{"formula": "Mg2Hg2BeZn3S8", "sg": "Pm", "xc": "r²SCAN", "⟨d⟩ from the Be site to its 4 NNs [Å]": 2.223}